Calculated properties

* In2Si2O7 [C2/m], Ti substituting for Si, 1 in 6: DFT (r2SCAN) substitutional energy -0.28 eV
* CdZnTe2 [Pmc21], (110) surface, 7.7 Å film: DFT (r2SCAN) ionisation energy 5.53 eV
* InSbSe3, neutral antimony-site vacancy in a sheet, 20 atoms per supercell, pure elements as reference: hybrid DFT (HSE06) (remark: doubtful: it includes the strain energy of another functional's geometry) defect formation enthalpy ΔH_f 2.36 eV
* NbAl5 [C2/c, monoclinic], tungsten replacing niobium, substituted fraction x = 1/6: DFT (PBEsol) (remark: doubtful: the average over energy may be far from the value at the Fermi level itself, and can even change the other way) DOS near E_F (about ±0.4 eV) 0.262 states/eV per atom